With GGA-PBEsol, we obtain for InScO₃ in #74 an average high-frequency dielectric constant of 5.236, a n_avg (long-wavelength limit, mean over directions) of 2.288 and a lowest zone-centre optic mode frequency (negative when imaginary) of -34.71 cm⁻¹. With GGA-PBEsol, we obtain for RbICl in #8 an average high-frequency dielectric constant of 3.247 and a n_avg (long-wavelength limit, mean over directions) of 1.802.